Crystal & Case & Theory & Remark & ¹⁷O quadrupole coupling constant (C_Q) [MHz] \\
\hline
InGaZnO4 (amorphous, quench rate = 3 K/ps) & O atom (bonded to 1 In, 1 Ga and 2 Zn; 3.82 Å from the defect) at interstitial H (charge -1; as H on metal; nearest metals Ga at 1.6 Å, Zn at 1.8 Å, Zn at 2.5 Å, Ga at 2.6 Å and Zn at 2.7 Å) & LAK on r2SCAN geometries & such values missed their lab check; a learned potential made the glass; usually not the lowest form at this charge & 2.98 \\